Simulation summary

NaAlZr6N8 in P3m1 / DFT-PBEsol / formation energy per atom -1.66 eV atom⁻¹
orthorhombic Pd₄BH₂ in No. 65 / DFT-PBEsol / ω_ln 16.4 meV / intrinsic London penetration depth 45 nm / superconducting coherence length in the clean limit 3087 nm / λ × mean-squared phonon energy 1094 meV²